r²SCAN with HSE06 band edges gives germanium on the beryllium site (GeBe) in BeCdGe$_{2}$P$_{4}$ [#82] (remark: further charges may be stable) an emission FWHM at 300 K for hole capture in charge state +1 of 0.30 eV. r²SCAN with HSE06 band edges predicts that zirconium at the neodymium position (ZrNd) in NdEr$_{3}$S$_{6}$ [#11] (remark: further charges may be stable) has an emission FWHM at 300 K for hole capture in charge state 0 of 0.31 eV.